Simulation summary

formula & system & functional & remark & thermodynamic energy threshold E$_{thr}$ at 0 K [eV] \\
\hline
gas-phase dissociative electron attachment e⁻ + MoOCl(OtBu) → MoOCl⁻ + OtBu & - & B2GP-PLYP-D3(BJ)//ωB97X-D3(BJ) & not checked against measurements; a ground state's spin is unsure & 2.98 \\
gas-phase dissociative electron attachment e⁻ + InMe2(SH) → InMe(SH)⁻ + CH3 & - & B2GP-PLYP-D3(BJ)//ωB97X-D3(BJ) & not checked against measurements & 0.70 \\
electron-impact ion-pair formation from gas-phase Ir(PF$_{3}$) giving Ir⁺ + PF$_{3}$⁻ & - & r2SCAN-D4//ωB97X-D3(BJ) & not checked against measurements; a ground state's spin is unsure & 11.84 \\
gas-phase dissociative electron attachment e⁻ + GeMe3I → GeMe2I + CH3⁻ & - & CCSD(T)//ωB97X-D3(BJ) & not checked against measurements & 3.33 \\
gas-phase dissociative ionization e⁻ + GeMe3(O2CH) → GeMe2(O2CH) + CH3⁺ + 2 e⁻ & - & r2SCAN-D4//ωB97X-D3(BJ) & not checked against measurements & 13.36 \\
reaction Sb(SH)$_{3}$(g) + e⁻ → Sb(SH)$_{2}$(g) + SH⁻(g) & - & PBE0-D3(BJ)//ωB97X-D3(BJ) & not checked against measurements & 0.35 \\
dissociative (e,2e) ionization of gas-phase Fe(CO)(NO) to CO⁺ and neutral Fe(NO) & - & PBE0-D3(BJ)//ωB97X-D3(BJ) & not checked against measurements; a ground state's spin is unsure & 15.49 \\
electron-impact ion-pair formation from gas-phase SeO(OH)$_{2}$ yielding SeO(OH)⁺ and OH⁻ & - & B2GP-PLYP-D3(BJ)//ωB97X-D3(BJ) & not checked against measurements & 10.00 \\
gas-phase dissociative ionization e⁻ + aniline → Ph + NH2⁺ + 2 e⁻ & - & CCSD(T)//ωB97X-D3(BJ) & - & 15.52 \\
the gas-phase dissociative ionization e⁻ + Ni(CO)3(py) → Ni(CO)2(py)⁺ + CO + 2 e⁻ & py: pyridine & ωB97M-V//ωB97X-D3(BJ) & not checked against measurements; far from the other functionals; the double hybrid and the other functionals disagree & 6.98 \\
gas-phase dissociative electron attachment e⁻ + Hf(NMe2)3(OMe) → Hf(NMe2)3⁻ + OCH3 & - & B2GP-PLYP-D3(BJ)//ωB97X-D3(BJ) & not checked against measurements & 5.15 \\
gas-phase ion-pair formation e⁻ + 4-MeC6H4NH2 → C6H6N⁺ (SMILES Nc1cc[c]cc1) + CH3⁻ + e⁻ & parent molecule: 4-methylaniline & B2GP-PLYP-D3(BJ)//ωB97X-D3(BJ) & not checked against measurements & 12.11 \\
electron-impact ion-pair formation from gas-phase Pt(OAc) giving Pt⁺ + OAc⁻ & - & B2GP-PLYP-D3(BJ)//ωB97X-D3(BJ) & not checked against measurements; includes a large, rough spin-orbit shift & 8.68 \\
the gas-phase dissociative ionization e⁻ + dmap → (CH3)2NCH2CHO⁺ + CH3 + 2 e⁻ & parent molecule: 1-dimethylamino-2-propoxyl radical & PBE0-D3(BJ)//ωB97X-D3(BJ) & not checked against measurements & 8.30 \\
dissociative ionization of gaseous BO by electron impact to form B⁺ + O + 2 e⁻ & - & PBE0-D3(BJ)//ωB97X-D3(BJ) & not checked against measurements & 16.97 \\
ionizing collision of an electron with a free MoOClBr molecule producing MoOCl + Br⁺ + 2e & - & PBE0-D3(BJ)//ωB97X-D3(BJ) & not checked against measurements & 15.54 \\
ionizing collision of an electron with a free PF$_{2}$Cl molecule producing PF$_{2}$ + Cl⁺ + 2e & - & ωB97M-V//ωB97X-D3(BJ) & not checked against measurements & 16.73 \\
ionizing collision of an electron with a free TiF$_{2}$(NH$_{2}$) molecule producing TiF(NH$_{2}$) + F⁺ + 2e & - & CCSD(T)//ωB97X-D3(BJ) & not checked against measurements & 23.96 \\
gas-phase dissociative ionization e⁻ + Sn(NEtMe)2 → Sn(NEtMe) + NEtMe⁺ (rearranged) + 2 e⁻ & - & r2SCAN-D4//ωB97X-D3(BJ) & not checked against measurements & 7.72 \\
the gas-phase dissociative ionization e⁻ + MoCl4I → MoCl3I + Cl⁺ + 2 e⁻ & - & PBE0-D3(BJ)//ωB97X-D3(BJ) & not checked against measurements & 14.89 \\
reaction MoCl$_{4}$I(g) + e⁻ → MoCl$_{4}$⁺(g) + I⁻(g) + e⁻ & - & PBE0-D3(BJ)//ωB97X-D3(BJ) & not checked against measurements & 6.53 \\
the gas-phase dissociative electron attachment e⁻ + Sn(NEtMe)4 → Sn(NEtMe)3⁻ + NEtMe & - & PBE0-D3(BJ)//ωB97X-D3(BJ) & not checked against measurements & 0.05 \\
ionizing collision of an electron with a free WFCl$_{5}$ molecule producing WCl$_{5}$ + F⁺ + 2e & - & ωB97M-V//ωB97X-D3(BJ) & not checked against measurements & 21.01 \\
reaction RuO$_{3}$(g) + e⁻ → RuO$_{2}$⁺(g) + O⁻(g) + e⁻ & - & CCSD(T)//ωB97X-D3(BJ) & not checked against measurements; some of this molecule's thresholds have a large triples correction & 13.02 \\
gas-phase ion-pair formation e⁻ + MeOH → CH3⁺ + OH⁻ + e⁻ & parent molecule: methanol & r2SCAN-D4//ωB97X-D3(BJ) & not checked against measurements & 12.15 \\
the gas-phase dissociative ionization e⁻ + Mo(iPr)Cl5 → MoCl5⁺ + iPr + 2 e⁻ & - & ωB97M-V//ωB97X-D3(BJ) & not checked against measurements; far from the other functionals & 9.92 \\
gas-phase dissociative ionization e⁻ + GaCpCl2 → GaCpCl + Cl⁺ + 2 e⁻ & - & r2SCAN-D4//ωB97X-D3(BJ) & not checked against measurements & 17.16 \\
the gas-phase dissociative electron attachment e⁻ + PtBr4 → PtBr3 + Br⁻ & - & r2SCAN-D4//ωB97X-D3(BJ) & not checked against measurements; a ground state's spin is unsure & -1.41 \\
gas-phase ion-pair formation e⁻ + In(EtCp)Me → InMe⁺ + EtCp⁻ + e⁻ & - & B2GP-PLYP-D3(BJ)//ωB97X-D3(BJ) & not checked against measurements & 6.81 \\
gas-phase dissociative electron attachment e⁻ + InHMe2 → InHMe + CH3⁻ & - & r2SCAN-D4//ωB97X-D3(BJ) & not checked against measurements & 2.58 \\
gas-phase dissociative ionization e⁻ + GaH(OMe)2 → Ga(OMe)2⁺ + H + 2 e⁻ & - & CCSD(T)//ωB97X-D3(BJ) & not checked against measurements & 10.81 \\
gas-phase dissociative electron attachment e⁻ + Hf(OMe)3(SMe) → Hf(OMe)3⁻ + SMe & - & ωB97M-V//ωB97X-D3(BJ) & not checked against measurements & 3.56 \\